DFT results

| Compound | Symmetry | Method | Volume [Å³/atom] |
|---|---|---|---|
| rhombohedral Fe3SO6 | R3, #146 | PBE+U | 12.5 |